At the MS1 level, tetragonal Ag2 Cu2 O3 (I41/amd) (at 9 GPa) (remark: doubtful) shows a total magnetic moment per atom of 0.00 μB/atom.
At the HSE06 level, tetragonal O4 Sn1 V1 (I41md) (spins up-down-up-down) shows a maximum local spin moment of 0.978 μ_B.
At the WC level, tetragonal O2 W1 (I41/a) shows a density of states within about 0.4 eV of the Fermi energy of 0.229 states/eV per atom.
According to r²SCAN-L, Hf3RhNi2Al3 (P-62m) has a density of states within about 0.2 eV of the Fermi energy of 0.526 states/eV per atom.
According to r²SCAN+D3(BJ), trigonal Hf3 S2 Te4 (P3m1) has a density of states within about 0.2 eV of the Fermi energy of 0.138 states/eV per atom.
According to HSE06, rhombohedral As2 Ge1 Zn1 (R3m) (remark: doubtful: it includes the strain energy of another functional's geometry) has a formation energy of -0.16 eV per atom. Measurements on As2 Ge1 Zn1 (I-42d) find a formation enthalpy of -73.2 kJ/mol, or -0.19 eV/atom.
According to r²SCAN+D3(BJ), C8H6O4 (P-1) has a lattice constant b of 7.063 Å, a c lattice constant of 7.993 Å, a density of 1.660 g cm⁻³, a mean nearest-neighbour (NN) spacing of 1.171 Å, a shortest center-to-vertex distance in the C coordination polyhedron of 1.078 Å and a longest center-to-vertex distance in the C coordination polyhedron of 1.462 Å.
According to SOGGA11, monoclinic In2 Sc1 Si1 Te2 (C2/c) (at 1 GPa) has a volume per atom of 26.1 A^3/atom.
At the r2SCAN level, orthorhombic Au1 Ca2 In4 Li1 (Amm2) shows a volume per atom of 23.9 A^3/atom.
According to vdW-DF3-opt2, GeSi4C2 (R3m) has a density of states within about 0.4 eV of the Fermi energy of 0.180 states/eV per atom.
At the PET-MAD-S 1.6 (machine-learned potential) level, tetragonal Ba1 F1 In1 Si1 (P4/nmm) (remark: without LO-TO splitting) shows a highest-frequency Γ mode without LO–TO splitting of 285 1/cm.
At the PBEsol level, Li2CdSiSe4 (I-42m) shows a Debye temperature from elastic constants of 218.5 K.
According to PBEsol, rhombohedral Pb5 Se7 Sn1 Zn1 (R3m) has a formation energy of -0.48 eV per atom.
According to BEEF-vdW, rhombohedral Au2 Sc1 Sn1 (R-3m) (remark: doubtful: it includes the strain energy of another functional's geometry) has a formation energy of -0.50 eV per atom.
According to HSE06, orthorhombic Ba1 Zn2 (Imma) has a density of states within about 0.4 eV of the Fermi energy of 0.601 states/eV per atom, a G_VRH of 7.33 GPa, an E_Hill of 20.18 GPa, a Hill-averaged Poisson ratio of 0.376, a v_L (polycrystal) of 2.589 km/s and a polycrystalline transverse sound velocity of 1.155 km/s.
According to PET-OMat-S (machine-learned potential), monoclinic Ag2 Co2 Cu1 Ir1 (C2/m) has a G_VRH of 34.85 GPa, an E_Hill of 96.54 GPa, a Hill-averaged Poisson ratio of 0.385, a v_L (polycrystal) of 4.032 km/s, a polycrystalline transverse sound velocity of 1.743 km/s and a Debye temperature from elastic constants of 242.0 K.
At the PBEsol level, Ag2ClI (P3m1) (+0.5% uniaxial strain along [11-20]) shows a total energy per atom referenced to zero strain of 0.030 meV/atom and a uniaxial stress (+ tensile, − compressive) of 0.078 GPa.
According to PET-OMat-S (machine-learned potential), trigonal Co3 Ga1 Mn5 Nb3 (P3m1) has an incompressibility of 188 GPa.
According to LDA, tetragonal Fe1 In1 Mn2 N1 (P4/mmm) (remark: doubtful) has a formation energy of -0.29 eV per atom.
According to PBEsol, Ti2Mo5 (I4/mmm) has a lowest optical phonon frequency at Γ (imaginary shown as negative) of 73.67 1/cm.
At the HSE06 level, orthorhombic Co1 Mo1 O6 Te1 (P21212) (remark: not the ground state) shows a total magnetic moment per atom of 0.33 μB/atom.
At the GAM level, W2Fe3Sb (P63/mmc) shows a density of states within about 0.4 eV of the Fermi energy of 0.733 states/eV per atom, a spin polarization ratio near the Fermi energy of -29.70 % and a maximum local spin moment of 2.433 μ_B.
At the LDA level, orthorhombic Ir2 Nb3 Zr3 (Pmm2) (remark: doubtful: it includes the strain energy of another functional's geometry) shows a formation energy of -0.42 eV per atom.
At the HSE06 level, trigonal Cd6 O1 Te5 (P3m1) shows a calculated direct band gap of 0.844 eV.